First-principles data

Q: What does MACE-MPA-0+D3(BJ) (machine-learned potential) give for neutral Seᵢ in monoclinic Hf₃Se₄Te₂ (space group C2/m, no. 12) (27-atom cell, from the pure elements)?
A: The defect formation energy is 1.21 eV.

Task: estimate the r2SCAN result for the triclinic NbCaO₄(110) surface (space group P1̄, no. 2) (11.2 Å film).
Answer: E_vac − E_CBM 2.83 eV